crystal	symmetry	theory	result
VPd15Sn4	P4/mmm	r2SCAN	average partial charge on vanadium by Bader partitioning 1.29 e; average partial charge on palladium by Bader partitioning -0.32 e; average partial charge on tin by Bader partitioning 0.87 e
FrZnH3	P21/c	r2SCAN	average partial charge on francium by Bader partitioning 0.83 e; average partial charge on zinc by Bader partitioning 0.66 e; average partial charge on hydrogen by Bader partitioning -0.50 e
Sc2PtSi3	Fmmm	r2SCAN	average partial charge on scandium by Bader partitioning 1.63 e; average partial charge on platinum by Bader partitioning -2.48 e; average partial charge on silicon by Bader partitioning -0.26 e
Ba4CaZr5O15	P4/m	r2SCAN	average partial charge on barium by Bader partitioning 1.58 e; average partial charge on calcium by Bader partitioning 1.68 e; average partial charge on zirconium by Bader partitioning 2.65 e; average partial charge on oxygen by Bader partitioning -1.41 e